Compound & Space group & Case & Functional & net magnetic moment of the simulation cell (spin only) [Bohr magnetons] & Largest single-site spin moment (m_max) [Bohr magnetons] \\
\hline
Rb4SSe & R-3m, #166 & Sr_Rb (10-fold site), 1 in 16 & B3PW91 & 1 & 0.015 \\
ReO2F3 & P2_1/c, #14 & N_O (site 2 of 2), 1 in 16 & LDA & 1 & 0.265 \\